TiRuTe (F-43m), on the lattice of TiFeTe by MACE-MPA-0 (machine-learned potential) → K_0 304 GPa
Cd2SeTe (R3m) by Stillinger-Weber (force field) → K_0 47 GPa
Sc2InAlN4 (R-3m) by PET-OMat-S+D3(BJ) (machine-learned potential) → K_0 202 GPa
LuIn2GaO6 (R3) by PET-MAD-S 1.6 (machine-learned potential) → K_0 177 GPa